compound & case & functional & remark & result \\
\hline
α-cristobalite SiO2(101) with 4.9 single silanols per nm² & Si atom (in C4H13N2OSi; bonded to O and 2 N, and to O of the surface) of the adsorbed product of the step O-SiH(NMe2)2* + H2O2 → O-Si(NMe2)2(OH)* + H2O (earlier: SiH(NMe2)3 binds at O-H and loses NMe2 as HNMe2), coverage 0.61 per nm² & r2SCAN ΔSCF on r2SCAN+rVV10 geometries & not checked against measurements; the product may have lower forms & Si 2p3/2 core-electron binding-energy shift relative to Si with H and 3 N neighbours in gas-phase SiH(NMe2)3 1.61 eV; initial-state part of the Si 2p3/2 shift (relative to Si bonded to H and 3 N in gaseous SiH(NMe2)3) 1.93 eV; final-state (screening) part of the Si 2p3/2 shift (relative to Si bonded to H and 3 N in gaseous SiH(NMe2)3) -0.32 eV \\
clean W(110) & Si atom (in SiH; bonded to H, and to 3 W of the surface) of the adsorbed product of the step SiH3(NiPr2) → SiH3* + NiPr2*, surface coverage 0.88 nm⁻² & RPBE ΔSCF on r2SCAN+rVV10 geometries & not checked against measurements; the product may have lower forms & ΔBE(Si 2p3/2) vs. Si bonded to 3 H and N in SiH$_{3}$(NiPr$_{2}$)(g) (adsorbate-free surface work function added) -1.89 eV \\